DFT results

With HSE06, we obtain for Li on W's site in 2H-WS2 (P63/mmc) (remark: this charge state isn't settled) a d_min(Li–S), q = -4 of 2.42 Å and a displacement of Li from the lattice site in charge state -4 of 0.03 Å.